Computed values

PdTl$_2$Br$_2$Cl$_4$ (space group I4/mmm) was studied in HSEsol, where its calculated smallest direct gap equals 1.534 eV.
CsAu2F7 (space group C2/c) was studied in HISS+SOC, where its calculated smallest direct gap equals 5.198 eV.
AlP$_3$ (11-20) (space group R-3m) (thickness t = 10.6 Å) was studied in HSE12, where its calculated smallest direct gap equals 0.777 eV.
BaSn2Te3 (space group P-1) was studied in SG4, where its calculated smallest direct gap equals 0.747 eV.
Within r2SCAN+D3(BJ), a two-dimensional (2D) nanosheet of GeBiTe$_3$ (space group P-31m) (4-layer-thick film) is found to have a calculated smallest direct gap of 0.825 eV.
LiAuS$_2$ (100) (space group C2/m) (thickness t = 10.1 Å) was studied in r2SCAN, where its calculated smallest direct gap equals 1.299 eV.
Within HSE06, Mo$_2$RuTe$_4$ (001) (space group P-1) (thickness t = 14.1 Å) is found to have a calculated smallest direct gap of 0.671 eV.
Within HISS, K$_3$NbSe$_2$Te$_2$ (space group Fmm2) is found to have a calculated smallest direct gap of 2.256 eV and a hole mass (harmonic mean over directions) of 0.762 m_e.
Within optB88-vdW, Al$_2$AsSb (010) (space group Pmc2$_1$) (thickness t = 14.4 Å) is found to have a calculated smallest direct gap of 0.761 eV.
Within HSE06, rock-salt PbPo (110) (thickness t = 13.9 Å) is found to have a calculated smallest direct gap of 0.969 eV.
Within PBEsol, Na$_2$CdSiSe$_4$ (100) (space group I-4) (thickness t = 13.4 Å) is found to have a calculated smallest direct gap of 1.960 eV.
Within TASK, Hf$_3$TiS$_2$Se$_6$ (space group C2) is found to have a calculated smallest direct gap of 0.879 eV.